compound, system, method, mean Hf–O(alcohol) bond length [Å], avg. d(Hf–O_carboxyl) [Å], average Hf–O distance to the hydroxo ligands [Å], number of H-bonds donated to outer-shell waters, no. of H-bonds accepted from outer H₂O
[Hf(C3H4O3)(OH)4]2− in water, "octahedral, singlet, ligand bound by 1 alcohol O and 1 carboxyl O; ligand, in any protonation state: L-lactate", B3LYP-D4/C-PCM with 12 explicit outer waters, 2.081, 2.235, 2.097, 2, 10